| Crystal | Symmetry | Method | Largest spin moment within a sphere [μB] |
|---|---|---|---|
| BaTcO4 | I41/a | DFT (r2SCAN) | 0.41 |